Computed values

crystal & case & theory & remark & result \\
\hline
fully dehydroxylated, siloxane-bridged α-quartz SiO$_{2}$(0001) following uptake of 7.0 HF/nm² on the clean surface & 1.44 nm² surface cell & r²SCAN+rVV10 & a rebuilt layer, which a real surface needn't reach; from a provisional projection & average ICOHP per intact Si–O backbond prior to modification, for raised surface Si coordinated to 2 added F -9.17 eV; mean ICOHP after surface treatment for the intact silicon–oxygen back bonds of a lifted surface Si attached to 2 added F -9.40 eV \\
TiO$_{2}$(110) (rutile, initially clean) following 1:2 O-to-Cl exchange of 2.6 O/nm² & 1.15 nm² surface cell & r²SCAN+rVV10 & a rebuilt layer, which a real surface needn't reach; from a provisional projection; sensitive to the slab's thickness & mean ICOHP of the intact Ti–O back bonds before modification, for surface Ti bonded to 1 Cl of the added atoms -4.12 eV; mean ICOHP per intact Ti–O back bond in the modified surface, surface Ti carrying 1 added Cl -4.14 eV \\